DFT results

## polar orthorhombic (Pca21) ZrO2 with Fe on 6.25% of the cation sites and compensating vacancies on 1.56% of the O sites, stress-free, one quasi-random Zr30Fe2O63 cell, uniform polarization reversal with the polar and spacer layers swapping roles
DFT (LDA) results
remark: not checked against measurements
switching barrier: 36.5 meV per formula unit
energy of the reversed state relative to the start, with the dopants left in place: 20.1 meV per formula unit
spontaneous polarization (half the charge switched along c): 50.5 μC/cm²

## clean molybdenum (110) surface, reaction Hf(NMe2)4 → C8H23HfN4* + H* (by C-H scission; Hf(NMe2)4 = tetrakis(dimethylamido)hafnium) at a full inhibitor layer of trimethoxy(propyl)silane (bound by Si(nPr)(OMe)3 → SiC5H13O2* + CH2O* + ½ H2; 2.0 per nm²), less one molecule per cell,, 1.54 nm² surface unit cell, gas-phase pressure of 10 Pa
transition-state theory on rev-vdW-DF2//r2SCAN+rVV10 results
remark: not checked against measurements; assumes that the H is carried off; with estimated vibrations
log10 of the net rate per site in s⁻¹, ignoring competing reactions (150 °C): -1.0
log10 of the net rate per site in s⁻¹, ignoring competing reactions (250 °C): -2.0
log10 of the net rate per site in s⁻¹, ignoring competing reactions (350 °C): -2.6